First-principles data

Crystal, Symmetry, System, Method, Result
TaSbO5, Cc, -, HSE06, computed least direct gap 4.09 eV
Cs4TiO4, P2_1/c, -, r2SCAN, energy of formation -2.2 eV/atom
Rh2GeSb, Pmc21, (110) surface, r2SCAN, surface energy 1.3 J/m2
In(SeH)Se, Pna2_1, -, r2SCANh, computed least direct gap 2.31 eV; computed band gap with spin-orbit coupling 2.27 eV; density 4.51 g/cm³; energy above competing phases 26 meV/atom
AgHfSbSe4, P4122, -, HSE06, computed band gap 1.5 eV
Rb2LiCuMg2Te3Se, P1, -, HSE06, computed least direct gap 2.86 eV; computed band gap with spin-orbit coupling 2.68 eV
NaAgPdCl4, Pcca, -, G0W0 with spin-orbit coupling, computed band gap 2.9 eV
La6InAl3Se14, P3, -, r2SCAN, computed band gap 0.9 eV